Relaxed structures from a DFT study of these cases:
- an O vacancy with added S near the interface of SiO2 on the polar faces of 4H-SiC
- an O vacancy near the interface of SiO2 on the polar faces of 4H-SiC

They can include metastable forms and reference structures, such as a clean host or a free molecule. Learned potentials proposed many of the starting structures, and made any amorphous part.

A periodic cell (C91H8O62SSi120, charge +2), relaxed in r2SCAN:
282
Lattice="11.0972 0 0 -0.4268 11.089 0 -0.8096 0.6209 25.9901" pbc="T T T"
C 4.052 4.629 0.503
C 4.921 1.632 0.647
C 3.166 7.617 0.627
C 7.957 1.03 0.729
C 0.964 5.295 0.722
C 6.154 6.854 0.692
C 8.274 9.014 0.698
C 10.846 0.102 0.758
C 1.881 2.374 0.756
C 10.009 3.042 0.781
C 7.03 3.881 0.769
C 9.175 6.057 0.822
C 0.18 8.279 0.8
C 5.298 9.807 0.783
C 2.312 10.551 0.756
Si 3.619 2.894 1.228
Si 2.748 5.846 1.161
Si 6.592 2.166 1.333
Si 5.734 5.121 1.279
Si 7.849 7.31 1.347
Si 4.874 8.075 1.323
Si 1.893 8.809 1.335
Si 7.031 10.31 1.258
Si 1.455 0.653 1.369
Si 0.601 3.571 1.372
Si 8.734 4.306 1.384
Si -0.229 6.577 1.43
Si 9.98 9.489 1.367
Si 4.028 11.035 1.352
Si 9.63 1.355 1.485
C 2.752 5.833 3.123
C 6.598 2.141 3.229
C 3.621 2.89 3.162
C 5.732 5.101 3.188
C 7.878 7.308 3.234
C 4.882 8.06 3.214
C 1.908 8.795 3.23
C 7.038 10.3 3.187
C 4.037 11.026 3.238
C 1.472 0.659 3.256
C 9.606 1.377 3.325
C 0.622 3.6 3.258
C 8.738 4.345 3.261
C -0.218 6.562 3.288
C 10.004 9.51 3.255
Si 6.176 0.418 3.844
Si 3.188 1.169 3.842
Si 5.314 3.378 3.828
Si 2.343 4.117 3.81
Si 7.441 5.582 3.844
Si 4.452 6.329 3.81
Si 1.501 7.061 3.841
Si 6.596 8.559 3.824
Si 0.215 1.886 3.907
Si 8.304 2.621 3.877
Si 10.449 4.833 3.882
Si 9.586 7.793 3.879
Si 3.611 9.296 3.851
Si 0.623 10.016 3.867
Si 8.732 10.74 3.884
C 5.324 3.371 5.74
C 2.352 4.116 5.732
C 7.452 5.582 5.744
C 4.464 6.329 5.726
C 1.504 7.061 5.747
C 6.601 8.552 5.733
C 6.182 0.406 5.751
C 3.195 1.163 5.759
C 0.213 1.887 5.791
C 8.311 2.62 5.766
C 10.454 4.838 5.769
C 9.596 7.795 5.77
C 3.619 9.292 5.759
C 0.635 10.018 5.771
C 8.739 10.743 5.774
Si 1.491 0.658 6.385
Si 9.594 1.384 6.373
Si 6.601 2.131 6.355
Si 3.623 2.887 6.367
Si 0.651 3.619 6.372
Si 8.74 4.35 6.362
Si 5.742 5.1 6.352
Si 2.774 5.833 6.374
Si -0.205 6.566 6.363
Si 7.877 7.312 6.352
Si 4.898 8.049 6.352
Si 1.918 8.784 6.373
Si 10.025 9.519 6.386
Si 7.032 10.264 6.372
Si 4.05 11.015 6.364
C -0.194 6.57 8.25
C 7.88 7.316 8.238
C 1.494 0.663 8.292
C 9.599 1.38 8.257
C 6.607 2.123 8.252
C 3.626 2.883 8.283
C 0.663 3.617 8.261
C 8.75 4.347 8.251
C 5.743 5.101 8.25
C 2.777 5.831 8.286
C 4.903 8.043 8.263
C 1.925 8.781 8.28
C 10.037 9.525 8.28
C 7.043 10.266 8.28
C 4.054 11.01 8.302
Si 10.058 3.097 8.846
Si 7.016 3.857 8.833
Si 9.183 6.101 8.825
Si 7.9 0.909 8.894
Si 4.91 1.673 8.879
Si 1.925 2.394 8.922
Si 4.052 4.604 8.921
Si 1.07 5.336 8.911
Si 6.186 6.816 8.891
Si 3.206 7.55 8.916
Si 0.215 8.285 8.9
Si 8.33 9.024 8.886
Si 5.349 9.748 8.865
Si 2.325 10.504 8.873
Si -0.645 11.254 8.907
C 10.072 3.083 10.715
C 7.008 3.846 10.695
C 9.187 6.107 10.681
C 7.905 0.91 10.813
C 1.931 2.399 10.841
C 4.059 4.595 10.843
C 1.072 5.331 10.83
C 6.186 6.821 10.805
C 3.215 7.554 10.836
C 0.225 8.284 10.8
C 8.34 9.02 10.783
C 5.354 9.752 10.819
C 2.341 10.51 10.816
C -0.632 11.262 10.813
C 4.913 1.668 10.866
Si 4.066 11.003 11.047
Si 8.761 4.347 11.111
Si 1.497 0.684 11.44
Si 9.617 1.415 11.446
Si 6.655 2.166 11.428
Si 5.79 5.082 11.412
Si -0.235 6.549 11.407
Si 7.911 7.281 11.396
Si 1.921 8.769 11.44
Si 10.051 9.528 11.405
Si 7.088 10.253 11.389
Si 3.605 2.9 11.523
Si 0.62 3.613 11.463
Si 2.78 5.827 11.471
Si 4.91 8.029 11.491
C 8.761 4.328 12.838
C 1.522 0.67 13.306
C 5.838 5.062 13.304
C -0.266 6.52 13.314
C 7.931 7.251 13.298
C 1.895 8.787 13.315
C 10.056 9.543 13.282
C 7.091 10.22 13.262
C 9.599 1.431 13.42
C 6.652 2.177 13.392
C 0.578 3.609 13.419
C 2.796 5.846 13.382
C 3.603 2.915 13.491
C 4.93 8.036 13.451
Si 6.317 0.406 13.772
Si 7.662 5.421 13.825
Si 8.403 2.874 13.897
Si 10.219 4.783 13.868
Si 1.43 7.049 13.93
Si 9.625 7.801 13.877
Si 0.647 10.042 13.926
Si 8.778 10.754 13.931
Si 0.221 1.866 14.01
Si 5.359 3.404 13.998
Si 4.562 6.262 13.975
Si 6.691 8.483 13.976
C 4.065 10.979 14.037
Si 3.128 1.216 14.124
Si 2.242 4.195 14.071
Si 3.529 9.102 14.152
C 8.748 4.387 15.171
H 1.261 7.107 15.377
O 9.578 7.948 15.51
O 5.507 3.563 15.633
O 4.756 6.086 15.606
O 7.023 8.52 15.602
O 0.702 10.235 15.568
O 8.715 10.502 15.561
S 5.128 10.842 15.637
O 2.819 1.222 15.736
O 0.306 1.636 15.674
O 1.941 4.481 15.675
O 3.183 8.726 15.704
Si 8.505 8.988 16.159
Si 1.429 0.581 16.308
H 8.733 4.425 16.257
Si 5.121 4.828 16.586
H 10.259 1.813 17.039
Si 2.327 5.055 17.154
O 2.404 6.668 17.243
Si 2.99 8.176 17.228
O 7.307 1.832 17.345
O 3.798 4.445 17.431
Si 6.051 0.86 17.48
O 6.17 5.191 17.749
O 8.698 8.971 17.734
O 4.485 8.252 17.832
O 4.725 1.609 17.932
O 9.887 1.568 17.898
O 1.128 11.492 17.895
O 2.004 9.085 18.127
O 5.988 10.512 18.121
O 1.389 4.484 18.334
Si 8.518 2.203 18.413
O 8.617 3.814 18.567
O 8.851 6.508 18.738
Si 5.482 9.079 18.78
Si 8.323 8.02 18.991
Si 1.387 10.306 19.007
O 6.709 8.1 19.099
Si 4.38 2.282 19.388
Si 5.756 5.079 19.358
O 2.808 2.552 19.462
Si 8.591 5.119 19.544
O 5.275 3.567 19.671
Si 1.708 3.696 19.729
H 4.732 6.049 19.736
O -0.036 10.003 19.678
O 8.074 1.468 19.78
O 4.724 9.512 20.112
O 7.12 5.275 20.199
O 2.405 10.654 20.238
O 0.341 3.02 20.256
O 8.952 8.626 20.331
O 4.864 1.144 20.413
O 9.68 4.927 20.709
Si 3.938 10.742 20.796
O 2.292 4.681 20.895
Si 10.008 9.722 20.872
Si 8.573 1.19 21.301
O 9.197 11.045 21.325
Si -0.663 3.654 21.376
O 9.351 2.535 21.773
O 0.985 6.743 21.778
O -0.303 9.07 22.123
O 7.252 0.894 22.196
Si 1.556 5.286 22.216
O 4.419 10.644 22.331
O 0.301 4.268 22.548
Si 0.138 7.678 22.793
Si 5.565 11.507 23.116
O 9.915 6.826 23.224
O 2.478 5.53 23.522
O 5.208 1.588 23.864
O 8.816 4.458 24.1
O 1.103 7.942 24.071
O 4.05 3.702 24.207
O 9.773 2.031 24.315
O 5.056 5.98 24.302
O 3.917 8.169 24.265
O 6.662 8.242 24.265
O 2.386 10.114 24.338
O 8.69 10.377 24.324
O 6.14 10.649 24.341
O -0.012 11.216 24.332
O 2.597 1.579 24.366
Si 9.565 5.878 24.479
Si 3.646 5.181 24.6
Si 4.041 2.214 24.757
Si 5.308 7.504 24.809
Si 2.428 8.559 24.768
Si 7.306 9.659 24.835
Si 1.487 11.31 24.902
Si 9.624 11.619 24.881
Si 8.796 3.116 25.041
O 7.452 2.124 25.322
O -0.112 5.666 25.284
O 8.52 6.756 25.365
H 0.992 3.006 25.65
H 6.254 4.491 25.663
H -0.646 8.852 25.695
H 4.452 10.437 25.68

A periodic cell (C91H8O62SSi120, charge +1, net moment 1 μB), relaxed in r2SCAN:
282
Lattice="11.0972 0 0 -0.4268 11.089 0 -0.8096 0.6209 25.9901" pbc="T T T"
C 4.048 4.627 0.505
C 4.916 1.628 0.641
C 3.159 7.613 0.625
C 7.952 1.03 0.723
C 0.957 5.289 0.717
C 6.149 6.851 0.693
C 8.267 9.013 0.697
C 10.84 0.096 0.759
C 1.873 2.37 0.751
C 10.002 3.039 0.78
C 7.02 3.876 0.769
C 9.171 6.052 0.808
C 0.172 8.275 0.797
C 5.291 9.804 0.775
C 2.306 10.548 0.752
Si 3.611 2.89 1.228
Si 2.741 5.845 1.167
Si 6.581 2.162 1.337
Si 5.725 5.119 1.287
Si 7.84 7.312 1.348
Si 4.865 8.073 1.325
Si 1.884 8.807 1.336
Si 7.021 10.309 1.258
Si 1.447 0.648 1.371
Si 0.592 3.566 1.376
Si 8.723 4.302 1.384
Si -0.238 6.577 1.432
Si 9.971 9.486 1.371
Si 4.02 11.032 1.351
Si 9.622 1.351 1.486
C 2.738 5.826 3.121
C 6.583 2.133 3.225
C 3.607 2.882 3.157
C 5.717 5.094 3.188
C 7.865 7.301 3.229
C 4.867 8.054 3.21
C 1.893 8.788 3.225
C 7.023 10.294 3.182
C 4.023 11.019 3.232
C 1.457 0.652 3.252
C 9.591 1.371 3.322
C 0.607 3.593 3.255
C 8.723 4.338 3.256
C -0.233 6.554 3.283
C 9.989 9.503 3.253
Si 3.172 1.162 3.849
Si 5.297 3.37 3.834
Si 2.328 4.109 3.816
Si 7.425 5.576 3.849
Si 4.436 6.324 3.817
Si 1.486 7.056 3.846
Si 6.579 8.555 3.829
Si 6.158 0.411 3.852
Si 0.198 1.879 3.913
Si 8.286 2.614 3.882
Si 10.432 4.826 3.886
Si 9.569 7.788 3.884
Si 3.595 9.29 3.857
Si 0.608 10.01 3.873
Si 8.714 10.734 3.89
C 6.159 0.395 5.746
C 5.301 3.359 5.737
C 2.332 4.104 5.729
C 7.431 5.573 5.741
C 4.442 6.32 5.722
C 1.483 7.051 5.742
C 6.579 8.543 5.729
C 3.173 1.152 5.753
C 0.19 1.877 5.788
C 8.286 2.61 5.763
C 10.431 4.827 5.765
C 9.574 7.785 5.766
C 3.597 9.282 5.752
C 0.612 10.009 5.767
C 8.714 10.733 5.771
Si 1.471 0.647 6.396
Si 9.569 1.374 6.381
Si 6.575 2.115 6.371
Si 3.602 2.87 6.382
Si 0.629 3.606 6.379
Si 8.717 4.337 6.369
Si 5.719 5.087 6.358
Si 2.752 5.82 6.379
Si -0.226 6.555 6.369
Si 7.854 7.303 6.358
Si 4.874 8.042 6.365
Si 1.898 8.774 6.383
Si 10.002 9.51 6.392
Si 7.006 10.255 6.388
Si 4.027 11.003 6.383
C 8.72 4.332 8.248
C 5.715 5.087 8.243
C -0.222 6.556 8.245
C 7.851 7.305 8.234
C 1.466 0.649 8.286
C 9.566 1.369 8.254
C 6.57 2.104 8.255
C 3.601 2.864 8.282
C 0.633 3.606 8.259
C 2.749 5.818 8.279
C 4.876 8.037 8.26
C 1.896 8.771 8.272
C 10.002 9.512 8.275
C 7.004 10.255 8.279
C 4.022 10.997 8.28
Si 6.982 3.833 8.839
Si 9.154 6.087 8.829
Si 7.864 0.893 8.909
Si 4.872 1.629 8.933
Si 1.9 2.377 8.926
Si 10.03 3.082 8.854
Si 4.023 4.584 8.921
Si 1.044 5.322 8.916
Si 6.154 6.805 8.891
Si 3.179 7.54 8.917
Si 0.188 8.274 8.9
Si 8.29 9.018 8.895
Si 5.298 9.755 8.913
Si 2.316 10.495 8.905
Si -0.674 11.241 8.906
C 10.042 3.068 10.718
C 6.973 3.823 10.693
C 9.154 6.089 10.678
C 7.867 0.895 10.818
C 1.896 2.384 10.833
C 4.027 4.585 10.83
C 1.044 5.317 10.828
C 6.156 6.801 10.791
C 3.181 7.541 10.825
C 0.18 8.265 10.789
C 8.291 9.01 10.785
C 5.296 9.753 10.814
C 2.302 10.494 10.787
C -0.682 11.247 10.798
C 4.866 1.626 10.861
Si 8.72 4.329 11.113
Si 1.457 0.649 11.412
Si 6.593 2.137 11.445
Si 5.758 5.067 11.406
Si -0.268 6.535 11.411
Si 7.874 7.27 11.394
Si 1.878 8.772 11.421
Si 10.002 9.514 11.401
Si 7.015 10.244 11.415
Si 3.995 10.967 11.448
Si 9.574 1.399 11.458
Si 3.588 2.878 11.508
Si 0.594 3.598 11.47
Si 2.755 5.82 11.472
Si 4.888 8.032 11.474
C 8.732 4.305 12.838
C 1.46 0.649 13.267
C 5.808 5.045 13.289
C -0.292 6.503 13.315
C 7.901 7.233 13.289
C 1.855 8.764 13.291
C 10.006 9.525 13.27
C 7.029 10.23 13.289
C 3.979 10.945 13.345
C 9.572 1.42 13.435
C 6.613 2.149 13.391
C 0.557 3.599 13.425
C 2.778 5.834 13.38
C 4.91 8.019 13.424
C 3.571 2.896 13.473
Si 7.627 5.406 13.817
Si 6.16 0.386 13.865
Si 8.351 2.849 13.899
Si 10.186 4.765 13.87
Si 1.411 7.045 13.924
Si 9.592 7.785 13.872
Si 0.604 10.019 13.897
Si 8.719 10.744 13.933
Si 3.146 1.122 13.96
Si 0.212 1.847 14.003
Si 5.333 3.379 13.985
Si 4.549 6.262 13.967
Si 6.657 8.486 13.967
Si 3.528 9.174 14.038
Si 2.233 4.178 14.073
C 8.709 4.378 15.165
H 1.254 7.111 15.374
O 9.556 7.926 15.507
O 0.651 10.196 15.543
O 2.934 1.013 15.592
O 5.505 3.561 15.617
O 4.798 6.093 15.597
O 7.011 8.474 15.589
O 3.219 8.838 15.629
O 8.712 10.482 15.562
O 0.411 1.641 15.663
O 1.974 4.497 15.686
S 5.346 10.932 15.836
Si 8.478 8.971 16.146
Si 1.514 0.527 16.234
H 8.688 4.422 16.252
Si 5.164 4.828 16.572
H 10.442 1.823 17.121
Si 2.392 5.125 17.138
O 2.528 6.74 17.183
Si 3.083 8.272 17.154
O 7.509 1.869 17.396
O 3.844 4.482 17.439
Si 6.276 0.854 17.555
O 6.231 5.157 17.738
O 8.661 8.975 17.724
O 4.575 8.412 17.766
O 1.218 11.5 17.833
O 10.082 1.633 18
O 4.95 1.674 17.981
O 2.067 9.105 18.108
O 1.461 4.594 18.352
O 6.135 10.604 18.444
Si 8.686 2.263 18.451
O 8.771 3.879 18.581
O 8.912 6.562 18.782
Si 5.527 9.137 18.847
Si 8.324 8.055 19.008
Si 1.438 10.332 18.968
O 6.713 8.092 19.168
Si 5.816 5.094 19.349
Si 4.464 2.308 19.39
O 2.88 2.597 19.404
Si 8.668 5.162 19.567
O 0.004 10.039 19.641
Si 1.793 3.745 19.708
H 4.815 6.1 19.693
O 8.196 1.564 19.827
O 5.299 3.619 19.755
O 7.183 5.282 20.193
O 4.658 9.455 20.155
O 2.413 10.695 20.234
O 0.419 3.085 20.252
O 8.967 8.702 20.325
O 4.865 1.167 20.456
O 9.732 4.968 20.761
Si 10.059 9.765 20.847
Si 3.947 10.753 20.799
O 2.375 4.704 20.908
Si 8.656 1.236 21.336
Si -0.586 3.69 21.384
O 9.275 11.086 21.359
O 9.456 2.564 21.826
O 1.018 6.756 21.768
O -0.261 9.079 22.093
O 7.316 0.934 22.219
Si 1.617 5.311 22.208
O 4.46 10.662 22.335
O 0.376 4.29 22.567
Si 0.154 7.686 22.77
Si 5.602 11.537 23.104
O 9.929 6.836 23.214
O 2.515 5.582 23.527
O 5.231 1.612 23.86
O 8.825 4.461 24.1
O 1.098 7.945 24.068
O 4.029 3.704 24.206
O 9.772 2.026 24.33
O 5.079 5.973 24.317
O 3.916 8.157 24.268
O 6.659 8.249 24.27
O 2.391 10.107 24.339
O 8.701 10.364 24.329
O 6.158 10.671 24.338
O -0.009 11.217 24.331
O 2.609 1.567 24.357
Si 9.572 5.885 24.463
Si 3.658 5.189 24.606
Si 4.048 2.213 24.747
Si 5.31 7.503 24.812
Si 2.426 8.551 24.765
Si 7.306 9.665 24.833
Si 1.491 11.304 24.898
Si 9.627 11.612 24.883
Si 8.796 3.118 25.041
O 7.446 2.131 25.321
O -0.112 5.677 25.283
O 8.526 6.759 25.357
H 0.983 3.002 25.645
H 6.244 4.487 25.664
H -0.657 8.847 25.692
H 4.446 10.432 25.673

A periodic cell (C91H8O62SSi120, charge +2), relaxed in r2SCAN:
282
Lattice="11.0972 0 0 -0.4268 11.089 0 -0.8096 0.6209 25.9901" pbc="T T T"
C 4.054 4.632 0.499
C 4.921 1.633 0.648
C 3.165 7.625 0.627
C 7.953 1.037 0.73
C 0.963 5.3 0.72
C 6.154 6.862 0.693
C 8.277 9.017 0.711
C 10.843 0.109 0.76
C 1.878 2.382 0.755
C 10.005 3.049 0.779
C 7.027 3.888 0.771
C 9.176 6.063 0.819
C 0.18 8.288 0.8
C 5.294 9.814 0.786
C 2.309 10.559 0.756
Si 3.618 2.899 1.226
Si 2.747 5.852 1.156
Si 6.589 2.174 1.336
Si 5.733 5.129 1.28
Si 4.872 8.083 1.324
Si 1.891 8.818 1.336
Si 7.029 10.318 1.256
Si 1.452 0.661 1.37
Si 0.598 3.578 1.371
Si 8.732 4.314 1.383
Si -0.23 6.585 1.427
Si 7.848 7.316 1.351
Si 9.981 9.496 1.373
Si 4.025 11.042 1.356
Si 9.627 1.363 1.485
C 2.749 5.845 3.119
C 6.594 2.153 3.23
C 3.618 2.901 3.16
C 5.728 5.114 3.188
C 7.875 7.319 3.236
C 4.878 8.073 3.214
C 1.906 8.807 3.23
C 7.035 10.312 3.187
C 4.034 11.038 3.24
C 1.468 0.671 3.256
C 9.602 1.389 3.325
C 0.618 3.612 3.256
C 8.736 4.358 3.26
C -0.221 6.574 3.285
C 10.003 9.522 3.258
Si 6.173 0.431 3.844
Si 3.185 1.182 3.842
Si 5.31 3.391 3.826
Si 2.339 4.13 3.807
Si 7.438 5.595 3.844
Si 4.448 6.342 3.809
Si 1.498 7.074 3.839
Si 6.593 8.572 3.824
Si 0.211 1.899 3.906
Si 8.301 2.635 3.875
Si 10.447 4.847 3.88
Si 9.584 7.806 3.88
Si 3.608 9.308 3.852
Si 0.621 10.029 3.869
Si 8.729 10.752 3.884
C 6.178 0.423 5.75
C 5.319 3.389 5.736
C 2.347 4.135 5.728
C 7.448 5.6 5.743
C 4.457 6.348 5.723
C 1.5 7.079 5.746
C 6.596 8.569 5.732
C 3.19 1.18 5.758
C 0.209 1.905 5.789
C 8.307 2.638 5.763
C 10.451 4.857 5.766
C 9.592 7.812 5.77
C 3.614 9.309 5.759
C 0.63 10.036 5.773
C 8.734 10.76 5.774
Si 6.597 2.15 6.35
Si 5.735 5.12 6.346
Si 1.486 0.676 6.385
Si 9.589 1.402 6.37
Si 3.617 2.907 6.363
Si 0.647 3.637 6.37
Si 8.738 4.37 6.358
Si 2.768 5.852 6.372
Si -0.208 6.586 6.364
Si 7.872 7.331 6.351
Si 4.892 8.068 6.351
Si 1.913 8.802 6.374
Si 10.021 9.536 6.388
Si 7.027 10.281 6.371
Si 4.044 11.033 6.362
C 6.603 2.148 8.245
C 8.749 4.373 8.243
C 5.735 5.128 8.24
C 7.874 7.341 8.238
C 1.487 0.685 8.292
C 9.594 1.402 8.252
C 3.618 2.907 8.276
C 0.657 3.64 8.259
C 2.769 5.855 8.285
C -0.197 6.595 8.252
C 4.896 8.067 8.262
C 1.919 8.804 8.283
C 10.031 9.545 8.284
C 7.036 10.287 8.276
C 4.048 11.033 8.3
Si 10.052 3.12 8.842
Si 7.013 3.888 8.815
Si 9.179 6.128 8.823
Si 7.895 0.931 8.885
Si 4.903 1.699 8.868
Si 1.918 2.417 8.919
Si 4.045 4.628 8.914
Si 1.063 5.358 8.912
Si 6.179 6.842 8.887
Si 3.199 7.574 8.917
Si 0.212 8.309 8.908
Si 8.322 9.049 8.889
Si 5.343 9.773 8.863
Si 2.318 10.527 8.874
Si -0.654 11.275 8.906
C 10.063 3.107 10.711
C 7.007 3.89 10.667
C 9.183 6.142 10.678
C 7.896 0.936 10.8
C 4.907 1.702 10.842
C 1.922 2.423 10.838
C 4.052 4.622 10.834
C 1.063 5.355 10.833
C 6.176 6.854 10.798
C 3.206 7.58 10.837
C 0.225 8.315 10.815
C 8.329 9.051 10.791
C 5.344 9.783 10.82
C 2.334 10.539 10.821
C -0.644 11.286 10.81
Si 4.059 11.04 11.034
Si 8.756 4.38 11.098
Si 1.48 0.708 11.436
Si 9.604 1.438 11.441
Si 6.653 2.215 11.385
Si 5.783 5.114 11.397
Si -0.24 6.577 11.414
Si 7.9 7.31 11.394
Si 10.042 9.555 11.414
Si 7.074 10.287 11.394
Si 3.6 2.926 11.512
Si 0.61 3.635 11.462
Si 2.772 5.851 11.47
Si 4.899 8.059 11.489
Si 1.926 8.799 11.461
C 8.76 4.369 12.825
C 1.483 0.691 13.3
C 6.653 2.236 13.29
C 5.827 5.096 13.284
C -0.271 6.552 13.325
C 7.915 7.282 13.295
C 1.916 8.822 13.348
C 10.043 9.566 13.295
C 7.073 10.252 13.286
C 9.576 1.453 13.419
C 0.565 3.627 13.42
C 2.789 5.865 13.38
C 4.919 8.063 13.443
C 3.598 2.932 13.478
Si 6.323 0.474 13.729
Si 7.649 5.449 13.813
Si 8.386 2.906 13.863
Si 10.21 4.809 13.869
Si 1.432 7.077 13.935
Si 9.605 7.826 13.883
Si 0.639 10.059 13.932
Si 0.192 1.885 14.017
Si 5.364 3.432 13.976
Si 4.557 6.291 13.962
Si 6.666 8.51 13.969
Si 8.765 10.776 13.954
Si 3.084 1.236 14.092
Si 2.236 4.208 14.062
C 4.047 10.998 14.054
Si 3.56 9.137 14.211
C 8.724 4.407 15.157
H 1.279 7.145 15.383
S 5.356 0.692 15.534
O 9.515 7.958 15.514
O 5.556 3.652 15.603
O 4.756 6.148 15.596
O 6.95 8.578 15.598
O 0.698 10.239 15.576
O 8.694 10.509 15.585
O 2.743 1.274 15.706
O 0.246 1.625 15.683
O 1.933 4.473 15.666
O 3.316 8.789 15.792
H 8.699 4.433 16.244
Si 8.443 8.995 16.173
Si 1.393 0.59 16.314
Si 5.138 4.89 16.567
H 10.211 1.716 17.058
Si 2.328 5.047 17.141
O 2.352 6.663 17.21
Si 3.002 8.142 17.264
O 7.263 1.668 17.408
O 3.816 4.474 17.4
Si 6.106 0.582 17.57
O 6.182 5.244 17.739
O 8.636 8.894 17.747
O 9.855 1.46 17.922
O 6.1 10.18 17.902
O 1.139 11.486 17.898
O 4.441 8.053 17.993
O 2.017 9.076 18.135
O 4.771 1.156 18.222
O 1.407 4.465 18.33
Si 8.487 2.098 18.438
O 8.588 3.711 18.551
O 8.859 6.412 18.722
Si 5.51 8.932 18.802
Si 8.331 7.919 19.005
Si 1.408 10.299 19.012
O 6.719 7.962 19.211
Si 5.786 4.981 19.334
O 2.869 2.549 19.381
Si 4.417 2.168 19.468
O 5.402 3.414 19.486
Si 8.602 5.021 19.527
Si 1.75 3.656 19.706
O -0.019 10 19.677
O 8.04 1.369 19.809
H 4.714 5.851 19.805
O 4.829 9.663 20.041
O 0.4 2.946 20.238
O 7.137 5.172 20.198
O 9.025 8.522 20.313
O 2.434 10.614 20.251
O 4.739 1.229 20.728
O 9.709 4.825 20.671
O 2.323 4.625 20.891
Si 10.034 9.657 20.861
Si 3.949 10.737 20.86
Si 8.577 1.106 21.323
O 9.174 10.943 21.329
Si -0.622 3.566 21.351
O 9.399 2.44 21.748
O 1.001 6.683 21.775
O -0.254 9.029 22.108
O 7.263 0.84 22.232
Si 1.572 5.225 22.209
O 4.475 10.496 22.37
O 0.322 4.199 22.528
Si 0.166 7.635 22.786
Si 5.564 11.449 23.139
O 9.929 6.804 23.214
O 2.487 5.468 23.519
O 5.168 1.527 23.845
O 8.808 4.459 24.096
O 1.131 7.907 24.062
O 4.122 3.696 24.223
O 9.751 2.03 24.316
O 5.055 5.994 24.297
O 3.923 8.186 24.27
O 6.668 8.246 24.267
O 2.366 10.118 24.331
O 8.698 10.369 24.332
O -0.017 11.234 24.329
O 2.586 1.599 24.374
O 6.152 10.656 24.399
Si 9.563 5.875 24.477
Si 3.664 5.167 24.601
Si 4.047 2.204 24.757
Si 5.31 7.513 24.811
Si 2.431 8.564 24.768
Si 7.319 9.652 24.853
Si 1.48 11.322 24.902
Si 9.619 11.623 24.885
Si 8.781 3.121 25.042
O 7.428 2.143 25.323
O -0.114 5.662 25.282
O 8.526 6.764 25.361
H 0.988 3.014 25.649
H 6.251 4.497 25.666
H -0.649 8.865 25.694
H 4.444 10.444 25.685
